{"formula": "lutetium scandium iridium oxide (Lu4Sc2IrO12)", "sg": "P1, no. 1", "xc": "r2SCAN meta-GGA", "speed of sound (shear waves, polycrystal) [km/s]": 2.966, "Debye temperature (elastic) [K]": 427.9}
{"formula": "H2 Hf1 Te1", "sg": "R3m, no. 160", "case": "(11-20) surface, 5.3 Å slab", "xc": "sX-LDA", "CBM depth below vacuum [eV]": 4.30}